DFT results

Crystal & Space group & Theory & Result \\
\hline
CsK$_3$Na$_4$Se$_2$Te$_2$ & I4mm & PBEsol & mass per unit volume 3.229 g/cm^3; mean NN distance 3.155 angstrom; cell length a 6.927 angstrom; c 16.19 angstrom; average bond length from K to its 9 closest atoms 3.678 angstrom; average bond length from Cs to its 9 closest atoms 3.632 angstrom \\
ZnPbSi & F-43m & r²SCAN & mass per unit volume 7.054 g/cm^3; mean NN distance 2.843 angstrom; average bond length from Zn to its 4 closest atoms 2.843 angstrom; average bond length from Pb to its 4 closest atoms 2.843 angstrom \\
Cu5AgSn2Sb2 & Pm & PBEsol & mass per unit volume 8.685 g/cm^3; mean NN distance 2.607 angstrom; cell length a 5.689 angstrom; b lattice parameter 4.007 angstrom; c 7.745 angstrom; angle between the a and c axes of the conventional cell 101.0 ° \\
Hg$_2$Mg$_3$ZnSSe$_5$ & Cm & HSE06 & mass per unit volume 5.111 g/cm^3; mean NN distance 2.517 angstrom; cell length a 13.93 angstrom; b lattice parameter 4.205 angstrom; c 11.85 angstrom; angle between the a and c axes of the conventional cell 115.3 ° \\
Pb4Zn3SnSe4Te4 & C2/m & r²SCAN & mass per unit volume 7.338 g/cm^3; mean NN distance 2.825 angstrom; cell length a 14.46 angstrom; b lattice parameter 8.716 angstrom; c 8.715 angstrom; angle between the a and c axes of the conventional cell 125.7 ° \\
SrPb$_3$Ba$_2$B$_2$N$_6$ & I4mm & r²SCAN & mass per unit volume 6.773 g/cm^3; mean NN distance 1.936 angstrom; cell length a 5.741 angstrom; c 16.21 angstrom; average Sr nearest-neighbor distance 2.523 angstrom; average Pb nearest-neighbor distance 2.260 angstrom \\
In$_3$Ga$_3$PAs$_5$ & P1 & r²SCAN & mass per unit volume 5.306 g/cm^3; mean NN distance 2.480 angstrom; cell length a 7.161 angstrom; b lattice parameter 7.164 angstrom; c 7.165 angstrom; average bond length from Ga to its 4 closest atoms 2.457 angstrom \\
CsNaCdO2 & C2/c & PBEsol & mass per unit volume 5.302 g/cm^3; mean NN distance 2.416 angstrom; cell length a 7.200 angstrom; b lattice parameter 10.34 angstrom; c 6.159 angstrom; angle between the a and c axes of the conventional cell 124.8 ° \\
BiInRb$_2$I$_6$ & #225 & HSE06 & mass per unit volume 4.186 g/cm^3; mean NN distance 3.360 angstrom; cell length a 12.59 angstrom; average bond length from Rb to its 12 closest atoms 4.450 angstrom \\
RbZnAuTe$_2$ & Cmme & HSE06 & mass per unit volume 5.817 g/cm^3; mean NN distance 2.882 angstrom; cell length a 6.595 angstrom; b lattice parameter 14.56 angstrom; c 7.168 angstrom; average bond length from Zn to its 4 closest atoms 2.699 angstrom \\
SrCaRuCuZn6 & Cm & r²SCAN & mass per unit volume 5.669 g/cm^3; mean NN distance 2.532 angstrom; cell length a 10.97 angstrom; b lattice parameter 6.366 angstrom; c 6.796 angstrom; angle between the a and c axes of the conventional cell 122.3 ° \\
Zr$_3$GaC & Cmcm & r²SCAN & mass per unit volume 6.624 g/cm^3; mean NN distance 2.418 angstrom; cell length a 3.420 angstrom; b lattice parameter 11.53 angstrom; c 9.034 angstrom; average bond length from Zr to its 2 closest atoms 2.311 angstrom \\